trigonal cesium nickel cobalt oxide CsNi₂CoO₆ (#162) was studied in r2SCAN+U, where its net spin moment equals 0.00 μB per atom.
tetragonal Ba₂F₂Sb (#139) was studied in r2SCAN+rVV10, where its net spin moment equals 0.00 μB per atom.
triclinic cesium zirconium oxide Cs₂Zr₃O₇ (#2) was studied in r2SCAN+rVV10, where its net spin moment equals 0.00 μB per atom.
Within r2SCAN meta-GGA, trigonal holmium copper chloride HoCu₃Cl₆ (#157) (remark: 4f moments left out) is found to have a net spin moment of 0.00 μB per atom.